| crystal | system | method | remark | segregation energy at the most stable site, relative to a substitutional site in bulk Mo (negative = favorable segregation) [eV] |
|---|---|---|---|---|
| Ni solute at the Σ11 (332)/[1-10] symmetrical tilt grain boundary of bcc Mo | A = 0.93 nm² per solute | r2SCAN | this method missed its lab check | -1.54 |